Simulation summary

Task: estimate the r2SCAN result for an O atom (neighbours Ga at 1.83 Å (which has 3 O), Zn at 1.95 Å (4 O), Zn at 1.99 Å (4 O); 2.48 Å from the defect) at an O vacancy holding one H (charge 0; as H on metal; the missing O was bonded to 1 Ga and 2 Zn; nearest metals Zn at 1.8 Å, Zn at 2.1 Å, Zn at 2.7 Å, Ga at 2.7 Å and Zn at 2.8 Å) in amorphous ternary oxide containing gallium and zinc in a mole ratio of 1 to 5 (remark: a learned potential made the glass; this form is never the stable one in HSE06).
Answer: s-orbital spin population in the atom's PAW sphere 0.009 electrons and p-orbital spin population in the atom's PAW sphere 0.115 electrons

Task: estimate the HSE06 on r2SCAN geometries result for a Zn atom (neighbours O at 2.01, 2.02 and 2.26 Å; H at 1.66 Å; nearest metal Ga at 2.85 Å; 1.66 Å from the defect) at an O vacancy holding one H (charge 0; as H on metal; the missing O was bonded to 2 Ga and 2 Zn; nearest metals Zn at 1.9 Å, Ga at 2.0 Å, Zn at 2.4 Å, Ga at 2.4 Å and Zn at 3.4 Å) in amorphous ternary oxide containing gallium and zinc in a mole ratio of 2 to 1 (remark: a learned potential made the glass; it may ionize in a larger cell; this form is never the stable one in HSE06).
Answer: s-orbital spin population in the atom's PAW sphere 0.008 electrons, p-orbital spin population in the atom's PAW sphere 0.020 electrons and d-orbital spin population in the atom's PAW sphere 0.014 electrons

Task: estimate the HSE06 on r2SCAN geometries result for a Ga atom (neighbours O at 1.81, 1.86 and 1.89 Å; nearest metal Ga at 3.00 Å; 1.82 Å from the defect) with the most spin in its sphere at an O vacancy with one H 2.5 Å away (charge 0; as H on metal; the missing O was bonded to 1 In and 3 Ga; the metals nearest to the vacant site are Ga at 1.8 Å, Ga at 2.0 Å, Ga at 2.3 Å, In at 2.6 Å and Ga at 3.2 Å) in amorphous ternary oxide containing indium and gallium in a mole ratio of 1 to 2 (remark: a learned potential made the glass; this form is never the stable one in HSE06).
Answer: s-orbital spin population in the atom's PAW sphere 0.109 electrons, p-orbital spin population in the atom's PAW sphere 0.115 electrons and d-orbital spin population in the atom's PAW sphere 0.008 electrons

Q: What does HSE06 on r2SCAN geometries give for an In atom (neighbours O at 2.13, 2.17 and 2.17 Å; H at 2.04 Å; nearest metal Ga at 3.35 Å; 2.04 Å from the defect) with the most spin in its sphere at an O vacancy holding one H (charge 0; as H on metal; the missing O was bonded to 4 In; nearest metals In at 2.2 Å, In at 2.3 Å, In at 2.6 Å, In at 2.7 Å and Ga at 3.6 Å) in low-density non-crystalline InGaZnO₄ (mass density 5.53 g/cm³) (remark: a learned potential made the glass; this form is never the stable one in HSE06)?
A: The s-orbital spin population in the atom's PAW sphere is 0.229 electrons, the p-orbital spin population in the atom's PAW sphere is 0.069 electrons and the d-orbital spin population in the atom's PAW sphere is 0.010 electrons.

Q: What does LAK on r2SCAN geometries give for an O atom (neighbours Zn at 1.92 Å (which has 4 O), Zn at 1.97 Å (3 O), Zn at 1.99 Å (4 O), Zn at 2.01 Å (4 O); 3.24 Å from the defect) at an O vacancy holding one H (charge 0; as H on metal; the missing O was bonded to 1 Ga and 3 Zn; nearest metals Ga at 1.7 Å, Zn at 2.0 Å, Zn at 2.8 Å, Zn at 3.1 Å and Ga at 3.5 Å) in amorphous Ga-Zn oxide (Ga:Zn = 1:2) (remark: a learned potential made the glass; the structure isn't a minimum in HSE06; it may ionize in a larger cell; this form is never the stable one in HSE06)?
A: The s-orbital spin population in the atom's PAW sphere is 0.007 electrons and the p-orbital spin population in the atom's PAW sphere is 0.028 electrons.

Task: estimate the LAK on r2SCAN geometries result for an In atom (neighbours O at 2.11, 2.13, 2.14, 2.15 and 2.18 Å; nearest metal Zn at 3.11 Å; 7.48 Å from the defect) at an O vacancy holding one H (charge 0; as H on metal; the missing O was bonded to 2 In and 1 Zn; nearest metals Zn at 1.8 Å, In at 1.8 Å, In at 3.3 Å, Ga at 3.5 Å and In at 3.5 Å) in amorphous 4:2:3 indium-gallium-zinc oxide (remark: a learned potential made the glass; it may ionize in a larger cell; this form is never the stable one in HSE06).
Answer: s-orbital spin population in the atom's PAW sphere 0.003 electrons, p-orbital spin population in the atom's PAW sphere 0.002 electrons and d-orbital spin population in the atom's PAW sphere 0.000 electrons

Q: What does HSE06 on r2SCAN geometries give for an H atom (neighbours In at 1.78 Å (which has 4 O); nearest O at 2.45 and 2.47 Å) at an O vacancy with one H 2.7 Å away (charge 0; as H on metal; the missing O was bonded to 2 In and 2 Zn; the metals nearest to the vacant site are In at 2.0 Å, Zn at 2.0 Å, In at 2.2 Å, Zn at 2.7 Å and Ga at 3.6 Å) in amorphous 5:1:6 indium-gallium-zinc oxide (remark: a learned potential made the glass; this form is never the stable one in HSE06)?
A: The s-orbital spin population in the atom's PAW sphere is 0.016 electrons.

Q: What does HSE06 on r2SCAN geometries give for an In atom (neighbours O at 2.11, 2.12, 2.13, 2.21 and 2.21 Å; nearest metal In at 3.21 Å; 4.72 Å from the defect) at an O vacancy holding one H (charge 0; as H on metal; the missing O was bonded to 4 In; nearest metals In at 1.9 Å, In at 2.0 Å, In at 2.5 Å, In at 2.9 Å and In at 4.1 Å) in amorphous 10:1:1 indium-gallium-zinc oxide (remark: a learned potential made the glass; it may ionize in a larger cell; this form is never the stable one in HSE06)?
A: The s-orbital spin population in the atom's PAW sphere is 0.002 electrons, the p-orbital spin population in the atom's PAW sphere is 0.001 electrons and the d-orbital spin population in the atom's PAW sphere is 0.001 electrons.

Q: What does r2SCAN give for an O atom (neighbours Zn at 1.89 Å (which has 4 O), Zn at 1.91 Å (4 O), In at 2.19 Å (6 O), Zn at 2.45 Å (5 O); 3.4 Å from the defect) at an O vacancy holding one H (charge 0; as H on metal; the missing O was bonded to 1 In and 2 Zn; nearest metals Zn at 1.9 Å, In at 2.2 Å, Zn at 2.2 Å, In at 2.8 Å and Zn at 3.1 Å) in amorphous 2:1:3 indium-gallium-zinc oxide (remark: a learned potential made the glass; it may ionize in a larger cell; this form is never the stable one in HSE06)?
A: The s-orbital spin population in the atom's PAW sphere is 0.003 electrons and the p-orbital spin population in the atom's PAW sphere is 0.038 electrons.

Q: What does LAK on r2SCAN geometries give for an O atom (neighbours Ga at 1.91 Å (which has 4 O), In at 2.05 Å (4 O), In at 2.19 Å (5 O); 3.4 Å from the defect) at an O vacancy with one H 3.4 Å away (charge 0; as H on metal; the missing O was bonded to 3 In and 1 Ga; the metals nearest to the vacant site are In at 1.6 Å, Ga at 2.2 Å, In at 2.3 Å, In at 3.3 Å and Ga at 3.6 Å) in amorphous ternary oxide containing indium and gallium in a mole ratio of 1 to 1 (remark: a learned potential made the glass; this form is never the stable one in HSE06)?
A: The s-orbital spin population in the atom's PAW sphere is 0.005 electrons and the p-orbital spin population in the atom's PAW sphere is 0.064 electrons.

Task: estimate the LAK on r2SCAN geometries result for an In atom (neighbours O at 2.09, 2.12, 2.17, 2.24 and 2.25 Å; nearest metal Ga at 2.97 Å; 6.62 Å from the defect) at an O vacancy holding one H (charge 0; as H on metal; the missing O was bonded to 2 In and 2 Zn; nearest metals Zn at 1.9 Å, In at 2.3 Å, In at 2.3 Å, Zn at 2.5 Å and Zn at 3.1 Å) in amorphous 3:1:1 indium-gallium-zinc oxide (remark: a learned potential made the glass; it may ionize in a larger cell; this form is never the stable one in HSE06).
Answer: s-orbital spin population in the atom's PAW sphere 0.003 electrons, p-orbital spin population in the atom's PAW sphere 0.001 electrons and d-orbital spin population in the atom's PAW sphere 0.000 electrons

Q: What does r2SCAN give for an O atom (neighbours Ga at 1.83 Å (which has 4 O), Ga at 1.84 Å (3 O), In at 2.15 Å (5 O); 2.96 Å from the defect) at an O vacancy holding one H (charge 0; as H on metal; the missing O was bonded to 1 In and 2 Ga; nearest metals Ga at 1.7 Å, Ga at 1.9 Å, In at 2.4 Å, Ga at 3.4 Å and Zn at 3.5 Å) in amorphous 1:4:1 indium-gallium-zinc oxide (remark: a learned potential made the glass; it may ionize in a larger cell; this form is never the stable one in HSE06)?
A: The s-orbital spin population in the atom's PAW sphere is 0.007 electrons and the p-orbital spin population in the atom's PAW sphere is 0.039 electrons.

Task: estimate the LAK on r2SCAN geometries result for an O atom (neighbours Ga at 1.92 Å (which has 4 O), Zn at 1.98 Å (4 O), In at 2.13 Å (5 O), Ga at 2.17 Å (5 O); 2.05 Å from the defect) at an O vacancy with one H 3.4 Å away (charge 0; as H on metal; the missing O was bonded to 2 In and 2 Ga; the metals nearest to the vacant site are In at 2.2 Å, In at 2.3 Å, Zn at 2.4 Å, In at 2.7 Å and Ga at 3.2 Å) in amorphous 2:3:1 indium-gallium-zinc oxide (remark: a learned potential made the glass; this form is never the stable one in HSE06).
Answer: s-orbital spin population in the atom's PAW sphere 0.006 electrons and p-orbital spin population in the atom's PAW sphere 0.036 electrons